Computed values

We ran DFT-PBEsol on neutral V(Hf) (site 2 of 2) in Hf3N6Sc2Y [C2/m, monoclinic] (36-atom cell, from the pure elements) (remark: doubtful) and found that its formation energy E_f is 4.24 eV.
When neutral V(S) (site 2 of 3) in a sheet of FeNb2S6 (27-atom cell, from the pure elements) is calculated with DFT-HSE06 (remark: doubtful: it includes the strain energy of another functional's geometry), the formation energy E_f is 1.99 eV.